amorphous InGaZnO4 cooled from the melt at 270 K/ps, Ga atom (bonded to 5 O; 3.94 Å from the defect) at an O vacancy holding two H (charge +2; as one H on metal and a hydroxyl; the missing O was bonded to 3 Zn; nearest metals Zn at 1.8 Å, Zn at 2.2 Å, Zn at 2.5 Å, Zn at 3.2 Å and In at 3.7 Å) | DFT-r2SCAN (remark: not checked against measurements; a learned potential made the glass; without the cell's charged background, about 0.2 eV higher per unit of positive charge; with the core hole its sign may differ) | initial-state Ga 1s binding-energy shift (relative to its element's mean in the defect-free film) 0.28 eV | initial-state Ga 1s binding-energy shift (relative to the same atom without the defect) 0.14 eV